GGA-PBEsol predicts that Cs2AuCdI in P4/nmm (at 4 GPa) has a lowest optical phonon frequency at Γ (imaginary shown as negative) of 13.68 1/cm.
PET-OMat-S (machine-learned potential) gives Y2MgGeN4 in I-42m, tetragonal a lowest optical phonon frequency at Γ (imaginary shown as negative) of 164.7 1/cm.
BEEF-vdW predicts that CdGeTeO6 in P312, trigonal has a lowest optical phonon frequency at Γ (imaginary shown as negative) of 116.9 1/cm.
r²SCAN gives tricobalt nitride in P6322, hexagonal (under uniaxial strain of -0.75% in the [0001] direction) (remark: doubtful: the result may have an error that comes from the set-up or the analysis) a lowest optical phonon frequency at Γ (imaginary shown as negative) of -465.5 1/cm.